Task: estimate the LAK on r²SCAN geometries result for a Ga atom (neighbours O at 1.84, 1.85 and 1.93 Å; nearest metal Ga at 2.99 Å; 1.6 Å from the defect) with the most spin in its sphere at an O vacancy (charge +1; the missing O was bonded to 1 In, 1 Ga and 1 Zn; nearest metals Ga at 1.6 Å, In at 2.0 Å, Zn at 2.4 Å, Zn at 3.2 Å and Zn at 3.3 Å) in amorphous 1:1:2 indium-gallium-zinc oxide (remark: not checked against measurements; a learned potential made the glass; the isotropic part lacks core polarization; this form is never the stable one in HSE06).
Answer: Ga-69 isotropic HFCC 1923 MHz, principal hyperfine parameter A$_{ii}$(⁶⁹Ga), smallest by absolute value 1851 MHz, intermediate-magnitude principal component of the gallium-69 hyperfine interaction 1855 MHz and principal ⁶⁹Ga hyperfine coupling constant of largest magnitude 2062 MHz

Q: What does PBE0-D3(BJ)//ωB97X-D3(BJ) give for the gas-phase dissociative ionization e⁻ + GaF3(py) → GaF2(py)⁺ + F + 2 e⁻ (py: pyridine) (remark: not checked against measurements)?
A: The thermochemical reaction threshold ΔE(0 K) is 11.89 eV.

Task: estimate the PBE0-D3(BJ) result for the gas-phase reaction Zr(OMe)4(CO) → Zr(OMe)4 + CO (remark: not checked against measurements).
Answer: bond dissociation enthalpy, ΔH_298 9.0 kJ/mol and entropy of reaction, ΔS$_{rxn}$ (T = 298 K, P = 1 bar) 102 J/(mol K)

Q: What does optB88-vdW//rev-vdW-DF2 give for CCCHCC adsorbed on Ru(10-11) (remark: the same calculation in rev-vdW-DF2 missed its lab check)?
A: The formation energy relative to CH$_4$(g) and H$_2$(g) is 5.60 eV.

Task: estimate the r2SCAN result for an O atom (bonded to 1 In, 1 Ga and 1 Zn; to 1 In, 1 Ga and 2 Zn without the defect; 2.72 Å from the defect) at interstitial H (charge +1; as a hydroxyl; nearest metals Zn at 2.5 Å, In at 2.6 Å, Ga at 3.0 Å, In at 3.0 Å and In at 3.2 Å) in glassy InGaZnO$_4$ (remark: such values missed their lab check; a learned potential made the glass; includes a lasting rearrangement of the glass).
Answer: ¹⁷O C_Q 5.86 MHz and quadrupolar asymmetry parameter η$_Q$ 0.38

Task: estimate the rev-vdW-DF2 result for the band of the umbrella of CH3 bonded to N (mixed with the antisymmetric deformation of CH3 bonded to N; 6 modes per cell) at the reacting site after the step N-H* + Hf(NMe2)4 → N-Hf(NMe2)3* + HNMe2 on AlN(10$\bar{1}$0) slab with a single H adsorbed on every top-layer N and a single NH$_2$ on every top-layer Al (0.9 nm² cell) (remark: the product may have lower forms).
Answer: intensity-weighted average harmonic wavenumber 1395 1/cm

Q: What does harmonic transition-state theory on r²SCAN+rVV10//rev-vdW-DF2 give for *CH$_2$CHCHCHO → *CH$_2$CHCHCO + *H over Rh(211) (remark: the same calculation in rev-vdW-DF2 missed its lab check on barriers; the slab's lower magnetic state isn't used)?
A: The log10(k$_f$/s⁻¹) at 200 °C is 5.9, the log10(k$_f$/s⁻¹) at 300 °C is 7.1, the log10(k$_f$/s⁻¹) at 400 °C is 7.9 and the log10(k$_{rev}$/s⁻¹) at 300 °C, per site at unit coverages is 6.3.

Q: What does HSE06 on r²SCAN+rVV10 geometries give for a free-standing (001) film of 2 cation layers cut from monoclinic (P21/c) Hf0.5Zr0.5O2 (Hf and Zr in alternate planes, with 2 H2O taken up on each face per 27 Å² cell) (remark: the same calculation in r2SCAN+rVV10 missed its lab check)?
A: The specific surface energy (mean of both faces, relative to the crystal and free H2O at 0 K) is 0.05 J/m² and the integral adsorption energy per H$_2$O, starting from the uncovered film (negative for exothermic uptake) is -1.431 eV.

Task: estimate the r2SCAN result for Ir on In's site in zinc-blende InP in F-43m (net spin 2 μB at charge 0 and 3 μB at charge -1) (remark: the spin is unsure; from an extrapolated curve; such barriers missed their lab check, and real ones can be far lower).
Answer: hole capture barrier E$_b$ (classical, CCD, initial charge state q = -1) 1.26 eV

Q: What does PBEsol on rescaled r²SCAN geometries give for interstitial O paired with Ti substituting for Mo in Mo in Im$\bar{3}$m (108-site supercell, 1.87 Å apart, sharing 4 host neighbours, O beside 5 Mo) (remark: not checked against measurements)?
A: The E$_b$ (positive if bound) is 0.819 eV.

Task: estimate the a mean-field microkinetic model on RPBE//rev-vdW-DF2 (worse than guessing on published processes) result for thermal ALD of TiSi$_2$ on silicon-terminated TiSi$_2$(111) (C54 structure) with TiBr$_4$ as the precursor followed by SiH$_2$Cl$_2$ as the co-reactant (doses: 10 Pa for 2 s then 100 Pa for 10 s, with 5 s purges) (remark: this model missed its lab check; saturation is unsure, as dense layers rebuild the surface; no growth of TiSi2; that may be false, as this functional puts deposition too far uphill; not yet steady).
Answer: net GPC (Si, 200 °C) 0.00 atoms/nm² and net GPC (Ti, 200 °C) 0.00 atoms/nm²

Task: estimate the HSE06 on r²SCAN geometries result for a Ga atom (bonded to 4 O; to 5 O without the defect; 2.91 Å from the defect) at interstitial H (charge -1; as H on metal; nearest metals Ga at 1.5 Å, Ga at 2.9 Å, Ga at 2.9 Å, Ga at 3.0 Å and Ga at 3.0 Å) in glassy Ga$_2$O$_3$ (remark: such values missed their lab check; a learned potential made the glass; usually not the lowest form at this charge; includes a lasting rearrangement of the glass).
Answer: ⁷¹Ga quadrupolar coupling constant C_Q -24.5 MHz

Q: What does PBE0-D3(BJ) give for gaseous ZnCl(OtBu)?
A: The Zn-Cl bond length (central atom to ligand) is 2.068 angstrom, the Zn-O bond length (central atom to ligand) is 1.757 angstrom, the IAO partial charge of the central Zn atom is 1.37 e and the q(Zn) of the central atom from Bader analysis is 1.16 e.

Q: What does one-shot HSE06 on r²SCAN+rVV10 orbitals and geometries give for an isolated slab with 7 metal-atom layers built from bulk ferroelectric Pca21 ZrO$_2$ in the (100) orientation (polar axis c, bare) (remark: not checked against measurements; the k-mesh can miss a band edge)?
A: The E$_{ea}$ relative to the bulk conduction-band edge (mean of both sides) is 2.94 eV.

Q: What does rev-vdW-DF2 give for *SiF(CH$_3$)$_2$ → *Si(CH$_3$)$_2$ + *F over W(110)?
A: The TS Si···F distance (bond cleavage) is 2.33 angstrom, the magnitude of the TS imaginary frequency with the slab atoms held fixed is 161 1/cm, the net adsorbate charge at the transition state from Bader analysis is -0.65 e and the ΔZPE‡ (forward) is -0.03 eV.

Q: What does HSE06 ΔSCF on r²SCAN geometries give for a metal with a share of the trapped electrons at interstitial H (charge -1; with two electrons trapped on metals) in amorphous In-Ga oxide (In:Ga = 3:1) (remark: not checked against measurements; a learned potential made the glass; most sites may ionize in a larger cell; some sites aren't minima in HSE06; some sites include a lasting rearrangement of the glass; most sites are probably less stable than at charge +1)?
A: The In 3d XPS BE shift variability between sites where the probed atom is In (1 SD, n = 25) is 0.29 eV.

Task: estimate the HSE06-D3(BJ)//r²SCAN+rVV10 result for the reaction Si-H* + SiMe3(NMe2) → Si-NMe2* + SiHMe3 (SiMe3(NMe2) = (dimethylamino)trimethylsilane) on Si(100)-(2×1), with one H on each dimer atom (1.18 nm² cell) (remark: r2SCAN+rVV10 missed its lab check on barriers).
Answer: activation barrier from the adsorbed state 1.32 eV and apparent barrier (transition state vs. separated reactants) 0.77 eV

Q: What does ωB97M-V//ωB97X-D3(BJ) give for e + LuBr → Lu+ + Br- + e (ion-pair production, gas phase) (remark: not checked against measurements)?
A: The thermochemical reaction threshold ΔE(0 K) is 6.89 eV.

Task: estimate the r²SCAN+rVV10 result for a rearranged form of hydroxylated hexagonal La2O3(0001), with OH, after adsorbing 6.7 HF per nm² (1.20 nm² cell) (remark: a rebuilt layer, which a real surface needn't reach).
Answer: q_H from Bader charge analysis, averaged over added H with 1 O in the first coordination shell 0.59 e and average H–O bond length of added H bonded to 1 O 0.985 angstrom

Task: estimate the binary-encounter-Bethe (BEB) theory on Hartree-Fock orbitals with an ωB97M-V threshold result for gaseous Si(NCO)4 (name: tetrakis(isocyanato)silane) (remark: not checked against measurements).
Answer: total electron-impact ionization cross section at 100 eV 17.4 Å², total electron-impact ionization cross section at 200 eV 15.0 Å², total electron-impact ionization cross section at 500 eV 9.39 Å² and total electron-impact ionization cross section at 1000 eV 5.85 Å²

Task: estimate the rev-vdW-DF2 result for Mg_Si in TaSi$_2$(10$\bar{1}$2) (Si-terminated, top-plane site) (remark: this method missed its lab check on pure metals).
Answer: E$_{sub}$ (Mg replacing Si, solid Mg and Si as references) 0.91 eV and seg. energy (ref. like site at depth 4.2 Å, negative favors this site) -0.60 eV

Task: estimate the ωB97M-V/SMD//B3LYP-D4 result for the first transition state in the aqueous cleavage of the Si-C bond of Si(OH)3-CH2SiH3 (a cluster model of SiC or SiCO) by H3PO4 (3 further explicit waters, etchant at 1 mol/L, dissociative path; at this point: H transfer).
Answer: Wiberg bond index of the Si–C bond to the leaving group 0.52, intrinsic atomic orbital (IAO) charge on the Si center 1.91 e and charge of the departing C atom in the intrinsic atomic orbital basis -1.12 e

Task: estimate the r²SCAN+rVV10 result for Ta single atom + 2 V_S (adjacent, both top layer) in free-standing 1H-MoS$_2$ monolayer (where it lands from above, in a periodic sheet of 79 atoms).
Answer: ε$_{HOMO}$ relative to E$_{vac}$ on the atom's side -5.23 eV and lowest unoccupied level relative to vacuum on the atom side -4.64 eV

Task: estimate the DLPNO-CCSD(T)/CBS//B3LYP-D4 plus ωB97M-V/SMD solvation result for the aqueous cleavage of the Al-N bond of [Al(OH)3-NH2]⁻ (a cluster model of AlN in an alkali) by HCl (3 further explicit waters, etchant at 1 mol/L, its parts already together, a path on which the metal first binds the new group) (remark: this method missed its lab check; the metal has fewer neighbors than in many solids, so may react far more easily than its film; the metal may hold too few waters; ωB97M-V's barriers on metals are below measured ones).
Answer: maximum Gibbs energy rise from the reactants or any minimum to a later transition state at 25 °C 40.0 kJ/mol and log₁₀(k$_{TST}$/s⁻¹) per bond (25 °C, [preassociated etchant] = 1 M) 5.8

Q: What does harmonic transition-state theory on optB88-vdW//rev-vdW-DF2 give for *SiH$_2$I$_2$ → *SiHI$_2$ + *H over Cu(111) (remark: the same calculation in rev-vdW-DF2 missed its lab check on barriers; the barrier may be far too high, as the path may not begin at the reactant's lowest pose; it probably has a faster way to split; only an estimate, as no saddle converged; a reactant or product has no intact minimum)?
A: The log10 γ at 300 °C, γ = reaction probability per gas-surface collision is 0.0.

Q: What does r2SCAN give for the ISF in InP$_{0.25}$As$_{0.75}$ (zinc blende, random alloy, (111) fault plane) (without segregation) (remark: this method missed its lab check)?
A: The fault energy is 26.1 mJ/m².

Q: What does LC-ωPBE-D3(BJ)/SMD//B3LYP-D4 give for the cleavage of the Si–Br bond in SiH$_3$-Br by aqueous HF (3 further explicit waters, etchant at 1 mol/L, associative path) (remark: this method missed its lab check; the change with temperature is unreliable)?
A: The log10(k$_{Eyring}$/s⁻¹) per bond at 80 °C with 1 mol/L etchant is 7.7.

Task: estimate the HSE06 result for perovskite LaPdO₃ (r2SCAN-relaxed structure, c < a < b).
Answer: a-axis ρ₀λ figure of merit in the constant-mean-free-path approximation 13.4 ×10⁻¹⁶ Ω m², b-axis ρ₀λ figure of merit in the constant-mean-free-path approximation 63.6 ×10⁻¹⁶ Ω m², product of bulk resistivity and electron mean free path for current along c, with constant mean free path 15.3 ×10⁻¹⁶ Ω m² and resistivity × mean free path (constant MFP, based on direction-averaged conductivity) 19.3 ×10⁻¹⁶ Ω m²

Q: What does PBEsol ΔSCF on r²SCAN+rVV10 geometries give for a C atom (in C2H6Al; bonded to 3 H and Al) of reacted AlMe3 (split into C2H6Al (on Ge and Si) and CH3 (on Si)) on bare Si0.5Ge0.5(100), with buckled dimers (p(2×2)) (coverage 0.82 per nm²) (remark: its lab check passed, but had no case like this; one random arrangement of the alloy; other products may be lower)?
A: The carbon 1s ionisation energy referred to the adsorbate-free surface's vacuum level after calibration against a single measured line is 288.74 eV.

Q: What does r²SCAN+rVV10 give for a (001) superlattice of perovskite SrTiO3 and BaTiO3 (2 and 2 cation planes in turn, stress-free, space group Cm, pseudocubic axes a ≤ b) (remark: this method missed its lab check; the cell is polar, so this may be a frozen ferroelectric's response; omits the quantum motion that keeps real SrTiO3 non-polar)?
A: The soft phonon frequency for polarization along a is 125 1/cm, the soft-mode frequency ω$_s$ in the b direction is 125 1/cm, the soft-mode frequency (E ∥ c) is 138 1/cm, the fraction of the a-axis ionic permittivity due to the soft mode is 0.48, the soft-mode dielectric strength normalised to the sum over all polar phonons (E ∥ b) is 0.48 and the proportion of the ionic dielectric response along c arising from the soft phonon is 0.24.

Task: estimate the scalar-relativistic r²SCAN result for a two-atom system of uncharged N and Cu in free space (lowest electronic state found, spin-unrestricted).
Answer: spin-squared expectation value ⟨S²⟩ at 1.5 Å 2.02

Q: What does transition-state theory with Eckart tunneling on r²SCAN-D4//ωB97X-D3(BJ) give for the exchange reaction MoO$_2$Br$_2$(g) + SiCl$_4$(g) → MoO$_2$BrCl(g) + SiBrCl$_3$(g) (remark: not checked against measurements)?
A: The log10 rate constant (cm3 molecule-1 s-1, 100 °C, high-P limit) is -33.7, the log10 rate constant (cm3 molecule-1 s-1, 200 °C, high-P limit) is -29.8, the log10 rate constant (cm3 molecule-1 s-1, 300 °C, high-P limit) is -27.2 and the log10 rate constant (cm3 molecule-1 s-1, 400 °C, high-P limit) is -25.3.